Calculations on V_N near the SiO2/Si3N4 interface (6.2 Å from interface 2 in a-Si3N4, coordinated by 3 Si) with TASK (remark: one site in one model; a metastable level in HSE06; the glass itself may hold the carrier; a nearby site is lower; a lower state of another sort isn't counted; the same calculation in HSE06 missed its lab check) yield a +2/+1 CTL referenced to the VBM of amorphous Si3N4 of 0.21 eV.